harmonic transition-state theory on optB88-vdW//rev-vdW-DF2 predicts that CCHCHC(O)CHC(a) → CCHC(O)CHCC(a) + H(a) on the Mo(110) facet (remark: the same calculation in rev-vdW-DF2 missed its lab check on barriers) has a log10 of the forward rate constant in s⁻¹ at 200 °C of 4.7, a log10 of the forward rate constant in s⁻¹ at 300 °C of 6.2, a log10 of the forward rate constant in s⁻¹ at 400 °C of 7.3 and a log10 of the reverse rate constant in s⁻¹ at 300 °C, per site at unit coverages of 4.9.
harmonic transition-state theory on rev-vdW-DF2 gives the reaction Ru(cymene)(tmm)* → Ru(cyclo[C(CH(CH3)2)CHCHC(CH2)CHCH])(tmm)* + H* on Ru(0001) precovered with 5.0 H per nm² (1.59 nm² cell, cymene: p-cymene, tmm: trimethylenemethane) (remark: this method missed its lab check on clean surfaces' barriers; the search may have missed a lower arrangement of the layer; may be too fast, as any rise to the separated fragments isn't counted) a log10 of the forward rate constant in s⁻¹ at 200 °C of 11.3, a log10 of the forward rate constant in s⁻¹ at 300 °C of 11.6 and a log10 of the forward rate constant in s⁻¹ at 400 °C of 11.8.